Computed values

lone O₂ molecule on free-standing graphene with an O_4-divacancy complex, i.e. 4 rim atoms replaced by O
functional: transition-state theory on r²SCAN+rVV10
remark: not checked against measurements; rough, by a factor of ten or more; no tunnelling
base-10 logarithm of the membrane-crossing rate per opening in s⁻¹ from the gas phase at 1 bar and 25 °C: -61.0
log10 of the permeation rate prefactor (s⁻¹ per pore, from the gas phase at 1 bar, 25 °C): 2.9
base-10 logarithm of the membrane-crossing rate per opening in s⁻¹ from the gas phase at 1 bar and 400 °C: -24.7
log10 of the permeation rate prefactor (s⁻¹ per pore, from the gas phase at 1 bar, 400 °C): 3.6